Simulation summary

compound & system & theory & remark & result \\
\hline
SiOCH, modeled as methylated amorphous SiO$_{2}$ with 2.8 Si-CH$_{3}$ and 1.4 OH per nm² & reaction O-H* + Ru(PhEt)(Et-chd) → O-Ru(PhEt)(Et-chd·H)* (Ru(PhEt)(Et-chd) = (1-ethyl-1,4-cyclohexadiene)(ethylbenzene)ruthenium), in-plane cell area 1.45 nm² & r²SCAN+rVV10 & one patch of a glass that a learned potential made; the slab may have a lower form & Bader charge of the reacting O atom at the transition state -1.60 e; Bader charge of the reacting H atom at the transition state 0.07 e; Bader charge of the reacting Ru atom at the transition state 0.83 e; Bader charge of the reacting C atom at the transition state -0.07 e \\
a-TiO$_{2}$ (4.1 OH/nm²) & reaction Ru(tmm)(CO)3 → Ru(tmm)(CO)2* + CO (Ru(tmm)(CO)3 = tricarbonyl(trimethylenemethane)ruthenium) at a full inhibitor layer of butanethiol (bound by BuSH + OH* → C4H9S* + H2O; 2.7 per nm²), in-plane cell area 1.46 nm² & r²SCAN+rVV10 & one patch of a glass that a learned potential made & Bader charge of the reacting O atom at the transition state -1.09 e; Bader charge of the reacting Ru atom at the transition state 0.87 e; Bader charge of the reacting C atom at the transition state 1.14 e \\
a-HfO$_{2}$ (6.7 OH/nm²) & reaction Hf(NMe2)4 → HfC8H24N4(H)* (in which the surface's O-H bond parts, with what it took from the surface in brackets; Hf(NMe2)4 = tetrakis(dimethylamido)hafnium) at a full inhibitor layer of 1,2,4-triazole (bound by triazole + OH* → C2H2N3* + H2O; 4.2 per nm²), in-plane cell area 1.19 nm² & r²SCAN+rVV10 & one patch of a glass that a learned potential made & Bader charge of the reacting O atom at the transition state -1.35 e; Bader charge of the reacting H atom at the transition state 0.56 e; Bader charge of the reacting N atom at the transition state -1.18 e \\
amorphous Al2O3 with 7.2 OH per nm² & reaction O-H* + Mo(MeCp)(CO)2(NO) → O-Mo(CO)2(NO)* + MeCpH (Mo(MeCp)(CO)2(NO) = dicarbonyl(methylcyclopentadienyl)(nitrosyl)molybdenum) at a full inhibitor layer of acetylacetone (enol) (bound by Hacac + OH* → C5H7O2* + H2O; 3.6 per nm²), 1.11 nm² cell & r²SCAN+rVV10 & a surface atom is drawn up, over an unknown barrier; an unconfirmed saddle; one patch of a glass that a learned potential made; the slab has a lower form & Bader charge of the reacting O atom at the transition state -1.43 e; Bader charge of the reacting H atom at the transition state 0.33 e; Bader charge of the reacting Mo atom at the transition state 1.80 e; Bader charge of the reacting C atom at the transition state -0.17 e \\